GaAs (F-43m) with a substitutional hafnium concentration of 1.4×10²¹ cm⁻³ (6.25% of the gallium sublattice), periodic array of neutral dopants, at the undoped r2SCAN lattice, no spin-orbit coupling; TASK on r2SCAN geometries (remark: not checked against measurements); calculated doping-induced band gap change between the host-like band edges: 0.338 eV
SiGe (F-43m) at a substitutional Be doping level of 7.3×10²⁰ cm⁻³ (Ge-site dopant fraction x = 3.12%), ordered alloy, periodic array of neutral dopants, at the undoped r2SCAN lattice, no spin-orbit coupling; TASK on r2SCAN geometries (remark: the same calculation in HSE06 missed its lab check); calculated doping-induced band gap change between the host-like band edges: -0.105 eV